Formula	Case	Method	Remark	0 K thermochemical limit for the reaction [eV]
the gas-phase dissociative electron attachment e⁻ + AsH(NEtMe)2 → As(NEtMe)2 + H⁻	-	ωB97M-V//ωB97X-D3(BJ)	not checked against measurements	2.10
gas-phase ion-pair formation e⁻ + Si(GeH3)(NMe2)3 → Si(NMe2)3⁺ + GeH3⁻ + e⁻	-	B2GP-PLYP-D3(BJ)//ωB97X-D3(BJ)	not checked against measurements	6.54
neutral loss of CO on electron ionization of gaseous Mn(CF$_3$)(CO)$_5$ (products: Mn(CF$_3$)(CO)$_4$⁺ + CO + 2 e⁻)	-	B2GP-PLYP-D3(BJ)//ωB97X-D3(BJ)	not checked against measurements; the double hybrid and the other functionals disagree; a ground state's spin is unsure	11.26
gas-phase e⁻ + WCl$_5$(C5H5N) → [WCl$_5$]⁺ + C5H5N + 2 e⁻	py: pyridine	r2SCAN-D4//ωB97X-D3(BJ)	not checked against measurements	9.61
gas-phase dissociative ionization e⁻ + ScCl2(NHtBu) → ScCl(NHtBu) + Cl⁺ + 2 e⁻	-	CCSD(T)//ωB97X-D3(BJ)	not checked against measurements	18.33
gas-phase dissociative electron attachment e⁻ + Pt(CO)3(SMe2) → Pt(CO)3⁻ + Me2S	-	B2GP-PLYP-D3(BJ)//ωB97X-D3(BJ)	not checked against measurements	-0.69
gas-phase dissociative electron attachment e⁻ + Sn(OH)(iPr-amd) → Sn(OH) + iPr-amd⁻	iPr-amd: N,N'-diisopropylacetamidinato	ωB97M-V//ωB97X-D3(BJ)	not checked against measurements	1.68
dissociative attachment process e + VCl$_3$(NCO) → Cl⁻ + VCl$_2$(NCO) in the gas phase	-	CCSD(T)//ωB97X-D3(BJ)	not checked against measurements; some of this molecule's thresholds have a large triples correction	-0.24
the gas-phase dissociative ionization e⁻ + Hf(NMe2)3(SMe) → Hf(NMe2)2(SMe)⁺ + NMe2 + 2 e⁻	-	r2SCAN-D4//ωB97X-D3(BJ)	not checked against measurements	9.52
the gas-phase ion-pair formation e⁻ + ZrCl3(OAc) → ZrCl3⁺ + OAc⁻ + e⁻	-	CCSD(T)//ωB97X-D3(BJ)	not checked against measurements	10.07
gas-phase dissociative attachment (e + SeCl(NiPr$_2$) → NiPr$_2$ + SeCl⁻)	-	PBE0-D3(BJ)//ωB97X-D3(BJ)	not checked against measurements	-0.05
gas-phase dissociative ionization e⁻ + CoCl2(SMe2) → CoCl(SMe2) + Cl⁺ + 2 e⁻	-	CCSD(T)//ωB97X-D3(BJ)	not checked against measurements	16.53